Crystal, Symmetry, System, Method, Remark, Result
TiTa(1 0 0) surface, Cmmm, 9.3 Å thick, HSE12, -, computed bandgap 0.00 eV
Ag7Cu2, P-1, -, LDA, -, computed bandgap 0.00 eV
La8Pt2Se2TeS3, C2/m, -, HSE06, doubtful: it includes the strain energy of another functional's geometry, excess enthalpy over a mechanical mixture of Imma La4PtSeS2 and Imma La4PtSeTe2 18.11 meV/atom
majindeite (Mg2Mo3O8), -, "Cd_{Mo}, 1 in every 6 substituted", r²SCAN, doubtful: this method may have relaxed the cell to another structure than the given one, lattice parameter a 5.947 Å; lattice parameter c 10.06 Å; mean dopant-site bond length (CN = 6) 2.218 Å; change in average atomic volume 2.361 %
GdOs2, P63/mmc, "neutral Gd vacancy, 36-atom cell", GGA-PBEsol, -, D(E) averaged from about 0.4 eV below to about 0.4 eV above E_F 0.963 states/eV per atom; spin polarization P close to the Fermi level -0.37 %; total magnetic moment per cell 75.39 Bohr magnetons; maximum local spin moment 6.996 Bohr magnetons
YCo4Sn2Ge4(1 0 0) surface, I-42m, 9.8 Å thick, HSE06, -, computed bandgap 0.00 eV
Zr3Ge2, P4/mbm, "neutral Ge vacancy, 30-atom cell", r²SCAN, -, D(E) averaged from about 0.4 eV below to about 0.4 eV above E_F 0.766 states/eV per atom
SrNi4Cu8, I4/mmm, "Co substituting for Cu (9-fold site), 12.5% Co", r²SCAN, -, lattice parameter a 8.421 Å; lattice parameter c 4.727 Å; mean dopant-site bond length (CN = 9) 2.529 Å; change in average atomic volume -0.071 %
Ti6PtAu, Pm-3, "Cu_{Au}, 1 in every 4 substituted", r²SCAN, -, lattice parameter a 5.041 Å; mean dopant-site bond length (CN = 12) 2.802 Å; change in average atomic volume -0.714 %
TiSn2TaS8, P2/m, -, r2SCAN+D3(BJ)-ATM, -, D(E) averaged from about 0.4 eV below to about 0.4 eV above E_F 0.227 states/eV per atom
Ga5AlP3Sb3, Pmm2, "Al_{P} (q = 0) (site 3 of 3), cell size N_atoms = 24", HSE06, "doubtful: the moment doesn't fit the electron count, so bands are partly filled on this k-mesh", computed maximum gap around the Fermi energy 0.591 eV; computed HOMO-LUMO gap 0.000 eV; total magnetic moment per cell 1.25 Bohr magnetons; maximum local spin moment 0.250 Bohr magnetons
CaNi4Si6, I-42m, "(001) surface, 12.6 Å film", r²SCAN, -, D(E) averaged from about 0.2 eV below to about 0.2 eV above E_F 0.323 states/eV per atom
Mn3Pd12Sb, P4/mmm, "V_{Pd} (q = 0) (site 1 of 5), pure-element reservoirs, 32-atom supercell", PET-OMat-S (machine-learned potential), -, defect formation enthalpy ΔH_f 1.44 eV
W4Mo2C3(0 1 0) surface, Cm, 18.0 Å thick, HSE06, -, computed bandgap 0.00 eV
Ba3Au9Sn2, C2/m, "neutral Sn vacancy, 28-atom cell", GGA-PBEsol, -, D(E) averaged from about 0.4 eV below to about 0.4 eV above E_F 0.380 states/eV per atom
TlAsSe3(1 0 0) surface, P2_1, 19.1 Å thick, BEEF-vdW, -, electron affinity (EA) 4.00 eV